First-principles data

BAs (space group F-43m, No. 216), pure shear stress on the (110) plane in the [001] direction
functional: PBEsol
remark: the same calculation in r2SCAN missed its lab check
ideal shear strength τ_max (first peak of true stress vs. strain): 31.1 GPa